With r2SCAN, we obtain for Cu3 Ga3 Zn1 (R3m) a magnetization M of 0.00 μB per atom.

Calculations on nitrosyl hexafluorophosphate (R3) with r2SCAN+rVV10 yield a theoretical density of 2.81 g/cm3 and a cohesive energy E_c of 3.96 eV/atom.